Computed values

- W3MoS8 in Imm2, at 4 GPa: r²SCAN+D3(BJ) lattice constant a 3.139 angstrom, unit-cell parameter b 23.71 angstrom, lattice parameter c 5.437 angstrom, mass density 7.422 g/cm3, average nearest-neighbor distance 2.391 angstrom, minimum first-shell distance around W 2.386 angstrom